First-principles data

| formula | system | theory | remark | minimum bond length from adsorbed-species hydrogen to surface aluminum [Å] | adsorbate Al–N bond length [Å] | adsorbate C–N bond length [Å] | longest Al-H bond length in the adsorbate [Å] |
|---|---|---|---|---|---|---|---|
| AlH3(N(CH3)3) adsorbed on Al-terminated Al3Ta(110) precovered with 7.2 Br per nm² | lateral cell area: 1.4 nm² | rev-vdW-DF2 | the surface itself rearranges; the layer has a lower arrangement that the search missed; may include a further rebuilding of the surface | 1.81 | 2.04 | 1.49 | 1.72 |